DFT results

Within r2SCAN+SOC, alpha-Sn (Fd-3m) (+2% biaxial strain in the (111) plane, other dimensions held) is found to have a density of states within about 0.2 eV of the Fermi level of 0.054 states/eV per atom.
WTiSi (Pmmn) was studied in DFT-r2SCAN, where its formation energy equals -0.5 eV/atom.
Within r2SCAN+D3(BJ), β-selenium dioxide (Pmc2_1) (+1.6% (001) biaxial strain, out-of-plane dimension fixed) is found to have a mean distance to the nearest neighbour of 1.685 Å, a shortest distance from O to its first shell of neighbours of 1.620 Å and a longest distance from O to its first shell of neighbours of 1.816 Å.
Y2ZrC3 (C2/m) was studied in DFT-HSE06, where its density of states within about 0.4 eV of the Fermi level equals 0.508 states/eV per atom.
Ca2Zn3Se3TeS (Cm) was studied in DFT-PBEsol, where its transverse speed of sound in a polycrystal equals 1.942 km/s and its elastic Debye temperature equals 222.2 K.
NaTlS2 (P-6m2) was studied in DFT-r2SCAN, where its volume equals 27 Å³/atom.
YPt4In (F-43m) was studied in DFT-PBEsol, where its formation energy equals -0.8 eV/atom.
LaScNi2Sn2 (P-3m1) (at a pressure of 2 GPa) was studied in DFT-r2SCAN (remark: without LO-TO splitting), where its highest zone-center phonon equals 235 cm-1.
Within B3LYP, Cs4Na2Li2TeSe3 (Fmm2) (at a pressure of 6 GPa) is found to have a theoretical smallest direct gap of 3.598 eV.
Within DFT-r2SCAN, BeZnPb2As4 (I-42m) (remark: without LO-TO splitting) is found to have a highest zone-center phonon of 467 cm-1.
Within DFT-HSE06, AgCuIn2Bi2 (F222) (remark: doubtful: it relaxed to a cell whose proportions differ from the given one's by over 8%) is found to have a volume of 24 Å³/atom.
Rb2HgGeSe4 (I-42m) (-1.5% biaxial strain in the (100) plane) was studied in rSCAN, where its theoretical smallest direct gap equals 2.078 eV.
Zn2Ga2O5 (R3m) was studied in vdW-DF3-opt1, where its theoretical smallest direct gap equals 1.145 eV.
Within DFT-PBEsol, TiW (Imma) is found to have a volume of 16 Å³/atom.
Within DFT (LDA), H4SnP2F2 (C2/m) (remark: without LO-TO splitting) is found to have a highest zone-center phonon of 2359 cm-1.
Within MACE-MPA-0 (machine-learned potential), Bi2SSe2 (Pnnm) is found to have a volume of 32 Å³/atom.
Ga6AlN7 (R3m) was studied in r2SCAN+D4 (remark: doubtful: it includes the strain energy of another functional's geometry), where its formation energy equals -0.8 eV/atom.
Within DFT-PBEsol, open-framework silicon (Si24) (+1.6% [010] uniaxial strain) is found to have a lowest optical phonon at the zone centre (negative if imaginary) of 55.60 cm⁻¹.
Within DFT-HSE06, YMoO3 (Pnma) (+2.4% [001] uniaxial strain) (remark: not the ground state) is found to have a largest spin moment on one atom of 1.941 μB, an energy relative to the unstrained cell of 3.618 meV/atom and a uniaxial stress, positive in tension of 3.966 GPa.
NaLiRaSnSe4 (I-4) (+3.6% [001] uniaxial strain) was studied in DFT-r2SCAN (remark: without LO-TO splitting), where its highest zone-center phonon equals 318 cm-1.
Within DFT-PBEsol, MgMnCo2 (P4/mmm) (-1.5% biaxial strain parallel to (001)) is found to have a volume of 12 Å³/atom.
Within DFT-HSE06, HfSn2GeO8 (P2/m) is found to have a density of 7.468 g/cm³, a mean distance to the nearest neighbour of 1.986 Å, a lattice constant a of 4.674 Å, a lattice constant b of 3.126 Å, a lattice constant c of 9.383 Å and a β of the conventional cell of 90.53 °.
Within DFT-r2SCAN, LiPd2In (Fm-3m) is found to have a lowest optical phonon at the zone centre (negative if imaginary) of 120.1 cm⁻¹.
Within PBEsol+D3, Cs2SrCdCl6 (Fm-3m) is found to have a shear modulus (Hill average) of 14.99 GPa, a Young's modulus (Hill average) of 39.06 GPa, an elastic constant C11 of 66.92 GPa, an elastic constant C12 of 16.13 GPa and an elastic constant C44 of 10.38 GPa.